We ran RPBE on Ta at the (11-21)[1-100] symmetric tilt boundary in hexagonal close-packed Ru (number of solute atoms per unit GB area = 1.19 nm⁻²) (remark: the same calculation in r2SCAN missed its lab check) and found that its E_seg at the most stable site (reference: most stable site in bulk Ru, negative = bound) is -0.30 eV.